FeAg₂CuO₄ (P2/m, monoclinic), sheared by +4.5% between the [010] and [001] axes
functional: DFT-r2SCAN
net magnetic moment: 0.36 μB per atom